Within r²SCAN, Mn7Co11C2 (space group No. 84) is found to have an enthalpy of formation of -0.02 eV atom⁻¹.

Within r²SCAN, Y4Fe3CoB4 (space group No. 115) is found to have a modulus of rigidity (G) of 51 GPa and a modulus of elasticity in tension of 127 GPa.

Ca2CuSe3 (space group No. 156) was studied in r²SCAN, where its mean atomic volume equals 24.0 Å³/atom.

Within r2SCAN+rVV10, Sc2SnO4 (space group No. 14) is found to have an enthalpy of formation of -3.16 eV atom⁻¹.

Tl5Si2 (space group P-3m1) was studied in PET-MAD, harmonic, on a structure that the potential relaxed and DFT didn't, where its lowest zone-center optical phonon frequency (MLIP, imaginary shown as negative) equals 1 cm⁻¹, its highest zone-centre mode wavenumber from an ML force field neglecting LO/TO splitting equals 538 cm⁻¹, its minimum phonon frequency over cell-doubling q-points with a machine-learned interatomic potential (negative values denote imaginary frequencies) equals -17 cm⁻¹, its most negative phonon frequency (MLIP, 0 if no imaginary modes) equals -17 cm⁻¹ and its maximum phonon frequency (machine-learning potential) equals 538 cm⁻¹.

Mg2MoO5 (space group No. 9) was studied in r²SCAN, where its enthalpy of formation equals -2.54 eV atom⁻¹.

Within r2SCAN+rVV10, Sb2SiS5 (space group P-1) is found to have a density ρ of 3.54 g cm⁻³, an energy relative to the most stable decomposition products of 63 meV per atom and a cohesive energy of 3.64 eV atom⁻¹.

Within r2SCAN+rVV10, siderotil (FeSO4·5H2O) is found to have an enthalpy of formation of -1.21 eV atom⁻¹.

Bi2ZnTiO6 (space group No. 3) was studied in r2SCAN+D4, where its magnetic moment equals 0.00 μB/atom.

RuTaO5 (space group No. 14) was studied in r2SCAN+rVV10, where its enthalpy of formation equals -2.04 eV atom⁻¹.

Within r²SCAN, Co2CuAl3 (space group No. 123) is found to have a modulus of rigidity (G) of 102 GPa and a modulus of elasticity in tension of 253 GPa.

Within r²SCAN, Fe4Ni2Pt (space group No. 139) (remark: the magnetic order is undecided) is found to have a magnetic moment of 1.97 μB/atom.